{"formula": "Al self-adatom on Al(111) with 25 at.% Ir in the outermost layer", "xc": "r2SCAN+rVV10", "remark": "not checked against measurements; a lower route may have been missed; a lower site may have been missed; the adatom is metastable, as it's lower once it enters or rearranges the surface; the added element's arrangement is assumed", "E_exch, barrier for swapping with a top-layer atom [eV]": 0.105}